Simulation summary

[DFT (r2SCAN)] Sc₆Ge₂BiSe₃ (space group C2/m): electrons per atom (filled shells, Bi 6s) = 1.6, band centre from the Fermi level (filled shells, Bi 6s) = -11.48 eV, electrons per atom (filled shells, Bi 6p) = 3.9, band centre from the Fermi level (filled shells, Bi 6p) = -2.76 eV, electrons per atom (filled shells, Se 4p) = 4.8, band centre from the Fermi level (filled shells, Se 4p) = -4.60 eV